Calculated properties

[r²SCAN+U+rVV10] BiCoGeO5 (P21/c): density = 7.54 g/cm³
[r²SCAN+U+rVV10] PbMnO(BO3) (Pnma): density = 6.58 g/cm³
[r2SCAN meta-GGA] Na2Cu3O4 (Pnma): ΔEf = -1.06 eV atom⁻¹
[r2SCAN meta-GGA] Mn2TiAl (Fm-3m), (210) surface: surface energy = 1.91 J/m2
[r2SCAN meta-GGA] LiBe2BO4 (I-4): K0 = 209 GPa
[r²SCAN+rVV10] PdTa2O7 (Pnna): ΔEf = -2.28 eV atom⁻¹
[r2SCAN meta-GGA] LiYV2O6 (P42/nmc) (remark: the magnetic order is undecided): maximum local magnetic moment = 0.83 μ_B, magnetic polarization J = 0.23 T, magnitude of the spin polarisation of the Fermi-level density of states = 100 %, ferromagnetic stabilization energy relative to the lowest competing magnetic order = 3.3 meV per magnetic atom
[r2SCAN meta-GGA] anatase-type zirconia (I41/amd): modulus of elasticity in shear = 39.5 GPa, modulus of elasticity = 111 GPa; vs experiment: ZrO2 (baddeleyite, P21/c): shear modulus = 97 GPa; ZrO2 (phase not stated): Young's modulus = 190 GPa (298 K)
[r2SCAN meta-GGA] (120) calcium manganite surface (Pnma): surface energy = 1.52 J/m2
[DD-r²SCANH with spin-orbit coupling] scandium arsenate (P2/c): calculated electronic band gap = 5.54 eV
[r2SCAN meta-GGA] zinc zirconate (R3c): density = 5.82 g/cm³, formation energy ΔEcp relative to the most competing phases = 87 meV atom⁻¹, cohesive energy = 5.95 eV atom⁻¹
[r²SCAN+rVV10] Y3S5 (P21/c): ΔEf = -2.23 eV atom⁻¹